Compound	Space group	Theory	Remark	Mixing enthalpy with respect to I4/mmm LaAu4 and I4/mmm LaAg4 [meV per atom]
intermetallic LaAg3Au	Imm2, No. 44	DFT (LDA)	doubtful: it includes the strain energy of another functional's geometry	-23.06
intermetallic LaAgAu3	Imm2, No. 44	DFT-PBEsol	doubtful: the cell and its end members may not have kept one structure	-23.05